Simulation summary

Compound, Space group, Theory, Remark, ΔH_mix relative to TiPd2O6 (P-31m) and HfPd2O6 (P-31m) [meV/atom]
HfTiPd4O12, C2/m, SCAN, doubtful: it includes the strain energy of another functional's geometry, 7.383